Simulation summary

an O vacancy with added S near the interface of amorphous HfO2 on amorphous InGaZnO4 (0.8 Å into the amorphous InGaZnO4 from interface 1) was studied in DFT-HSE06 (remark: one site in one model; the passivant doesn't stay bonded at the defect; this method missed its lab check), where its isotropic 33S hyperfine splitting constant of the atom bearing the most spin density, in the +5 charge state equals 49.2 MHz.